DFT results

| crystal | case | theory | remark | result |
|---|---|---|---|---|
| a-GaZnO (Ga:Zn = 1:2) | O atom (bonded to 2 Ga and 2 Zn; 3.06 Å from the defect) at an O vacancy holding two H (charge +2; as one H on metal and a hydroxyl; the missing O was bonded to 4 Zn; nearest metals Zn at 1.8 Å, Zn at 1.9 Å, Zn at 2.1 Å, Zn at 2.4 Å and Zn at 3.4 Å) | LAK on r2SCAN geometries | such values missed their lab check; a learned potential made the glass | quadrupole coupling C_Q of ¹⁷O 1.86 MHz |
| aluminum-doped α-Ga₂O₃ (R-3c), 6.25% Ga-site substitution, 2.6×10²¹ cm⁻³ | periodic charge-neutral doping, pristine r2SCAN lattice constants, SOC not included | r²SCAN | not checked against measurements | number of free carriers per dopant in the host's bands 0.00 |
| bare Cu(111) | surface Cu atom (bonded to H and 9 Cu, and to Si of the adsorbate; 0.1 Å above the adsorbate-free surface's top heavy atom) beside the adsorbed product of the step SiH3(NiPr2) → SiH3* + NiPr2*, coverage 1.14 per nm² | PBEsol ΔSCF on r2SCAN+rVV10 geometries | its lab check passed, but had no case like this; the product may have lower forms | core-level Cu 2p3/2 binding energy (from the Fermi level, calibrated to one measured line) 932.98 eV; core-level Cu 2p3/2 binding-energy shift (relative to the substrate's own line) 0.17 eV |
| (CH₃)₃CNH₂* dissociation to CH₃C(CH₂)(CH₃)NH₂* + H* on CH₂CHCH₂/Ru(0001) with 2.9 CH₂CHCH₂ species/nm² | surface cell area 1.02 nm² | harmonic transition-state theory on RPBE//rev-vdW-DF2 | any barrier to entering the layer is left out; may be too fast, as any rise to the separated fragments isn't counted | log10 of the reaction probability per collision from the gas (300 °C, if the layer doesn't block it) -19.2 |